First-principles data

Compound, Symmetry, Theory, Remark, Excess enthalpy over a mechanical mixture of F4̄3m GaSb and F4̄3m AlSb [meV per atom]
AlGaSb2, P-4m2, DFT-LDA, doubtful: it includes the strain energy of another functional's geometry, 5.218
AlGa3Sb4, P-43m, hybrid DFT (HSE06), doubtful: it includes the strain energy of another functional's geometry, 1.463